crystal  symmetry  functional  remark  formation energy [eV/atom]
orthorhombic Ag5Cr  No. 65  AM05  doubtful: it includes the strain energy of another functional's geometry  0.22